{"formula": "Cs2SnH2F4", "sg": "C2/m", "xc": "r2SCAN+rVV10", "quadrupole splitting of ¹¹⁹Sn [mm/s]": 4.72}
{"formula": "EuSn3I8", "sg": "No. 166", "xc": "r2SCAN+rVV10", "quadrupole splitting of ¹¹⁹Sn [mm/s]": 0.08}